First-principles data

Formula; Case; Functional; Remark; Gibbs free energy rise ΔG (25 °C, between the two barrier-defining points of ωB97M-V) [kJ mol⁻¹]
the aqueous cleavage of the Ge-O bond of Ge(OH)3-OGe(OH)3 (a cluster model of GeO2) by water; 1 further explicit water, in pure water, associative path; B3LYP-D4/C-PCM; this method missed its lab check; 67.2
attack of HF2⁻ on Si(OH)3-CH2Si(OH)3 (a cluster representing SiC or SiCO) with Si–C cleavage in water; 1 M etchant, 3 more waters treated explicitly, associative channel; B3LYP-D4/C-PCM; this method missed its lab check; 140.5
cleavage of the Si–O bond in Si(OH)3-OH by aqueous HF2⁻; 1 M etchant, 6 more waters treated explicitly, associative channel; B3LYP-D4/C-PCM; this method missed its lab check; 45.1
aqueous Ge(OGeH3)2(OH)-OGeH3 + HF + H3O⁺ reaction (Ge–O cleavage, GeO2 cluster model); associative reaction path, 1 M etchant as a preformed complex, 3 added explicit waters; B3LYP-D4/C-PCM; this method missed its lab check; 23.2